Simulation summary

strontium ruthenium osmium oxide SrRuOsO₆ (P312), (112̄0)-oriented surface, 7.9 Å thick film by DFT-PBEsol (remark: doubtful) -> maximum site-projected spin moment 0.563 μB
FeTa₂O₆ (iron(II) tantalate) (C2/m) by DFT-HSE06 -> maximum site-projected spin moment 3.714 μB; vs experiment: FeTa2O6 (P42/mnm): ordered moment 4.08 μB (for Fe)
RbCl₂F (P4/mmm), neutral V(Cl) center, supercell of 32 atoms by DFT-PBEsol (remark: doubtful: two programs disagree under PBEsol) -> maximum site-projected spin moment 0.504 μB
InMnF3 (Ama2) by optB88-vdW (remark: not the ground state) -> maximum site-projected spin moment 4.587 μB
Ag₃NO₃Se (R3c), Sn(Se) center, site fraction 1/4 by DFT-r2SCAN -> maximum site-projected spin moment 0.262 μB
(001) MoGe₂O₆ surface (C2/c), 5.3 Å thick film by DFT-PBEsol -> maximum site-projected spin moment 0.000 μB
(100) BiMnS₂Br surface (C2/m), 12.5 Å thick film by DFT-HSE06 (remark: not the ground state) -> maximum site-projected spin moment 4.575 μB
Ga2V2O7 (C2/m), (010) surface, 12.8 Å film by r²SCAN+rVV10 -> maximum site-projected spin moment 0.829 μB
aluminum vanadium niobium oxide AlVNb₂O₈ (Cm) by WC -> maximum site-projected spin moment 1.657 μB
potassium vanadium selenide KVSe₂ (P6₃/mmc), (112̄0)-oriented surface, 3.5 Å thick film by HSE12 -> maximum site-projected spin moment 2.021 μB
magnesium manganese fluoride MgMn₂F₆ (R3̄), (0001)-oriented surface, 20.3 Å thick film by r²SCAN+rVV10 -> maximum site-projected spin moment 4.405 μB
thallium manganese chloride Tl₂MnCl₆ (Fm3̄m) by DFT-r2SCAN -> maximum site-projected spin moment 2.974 μB